Computed values

When WCo2Al in No. 225 is calculated with DFT-LDA, the volume is 12.0 Å³ per atom.
When Ga2As2Se3Te3 in P2/m (-0.5% uniaxial strain along [010]) is calculated with r²SCAN+SOC, the calculated band gap is 0.00 eV.
We ran GGA-PBEsol on GaAl4N2As3 in I-4m2 and found that its bulk modulus is 103 GPa.
When PbSn2HgSe4 in No. 65 is calculated with GGA-PBEsol, the energy relative to the P2/m order is -2.623 meV/atom.